Calculated properties

| crystal | case | functional | remark | segregation energy from a substitutional site in bulk CuAl2 (negative if bound) [eV] |
|---|---|---|---|---|
| indium substituting for copper at the (211) twin boundary in θ-CuAl2 | substituting for Cu 0.7 Å from the boundary plane, one solute atom per 0.74 nm² | r2SCAN | not checked against measurements; a lower, rearranged form isn't counted | -0.41 |